Calculated properties

formula	system	theory	remark	O 1s BE shift (initial state only) vs. mean O BE of the defect-free film [eV]	O 1s binding energy shift without final-state effects, relative to the same atom in the absence of the defect [eV]
InGaZnO$_{4}$ (amorphous)	O atom (bonded to 1 Ga and 2 Zn; 2.77 Å from the defect) at an O vacancy (charge +2; the missing O was bonded to 2 Ga and 1 Zn; nearest metals Ga at 2.1 Å, Zn at 2.2 Å, Ga at 2.6 Å, Zn at 3.0 Å and In at 3.2 Å)	DFT (r2SCAN)	not checked against measurements; a learned potential made the glass; without the cell's charged background, about 0.2 eV higher per unit of positive charge; with the core hole its sign may differ	0.23	0.61